Calculated properties

At the DFT (r2SCAN) level, Zr2AuIn in I4/mmm, No. 139 shows a mean Bader charge on zirconium atoms of 1.14 e, a mean Bader charge on gold atoms of -1.66 e and a mean Bader charge on indium atoms of -0.62 e.